First-principles data

r²SCAN shifted to the HSE06 gap predicts that monoclinic Rb$_{2}$Cu$_{3}$F$_{8}$ (C2/m, #12) has a direct absorption onset at α = 1 μm⁻¹ of 5.27 eV, a calculated blueshift of the absorption onset from the bandgap of 0.80 eV, a direct absorption onset at α = 10 μm⁻¹ of 5.47 eV, an absorption coefficient at 589 nm from direct transitions of 0.00 per μm and an ideal PCE at 0.5 μm absorber thickness (direct transitions only) of 0.0 %.